Simulation summary

YGaO2S in P4mm by r2SCAN -> formation energy -2.6 eV/atom
Li2Ge in Cmcm by HSE06 -> formation energy -0.3 eV/atom
Hf4Ni4AlGaSb2 in I-4 by HSE06 -> formation energy -0.8 eV/atom
Y2S3 in C2/c by r2SCAN -> formation energy -2.4 eV/atom; vs observed: Y2S3 (P21/m): formation enthalpy = -2.446 eV/atom (298 K)